DFT results

With DFT-r2SCAN, we obtain for O7Pb3Zr2 in No. 139 (under 12 GPa pressure) an electron effective mass of 0.42 mₑ.
With DFT-PBEsol, we obtain for a 2D sheet of MoS4W an electron effective mass of 0.42 mₑ.
Calculations on AlInO6Sc2 in No. 146 with HSE03 yield a theoretical band gap of 4.80 eV.
With DFT-PBE, we obtain for Cd4HgSe5 in No. 82 an elastic stiffness constant C33 of 56.27 GPa and an elastic stiffness constant C44 of 19.94 GPa.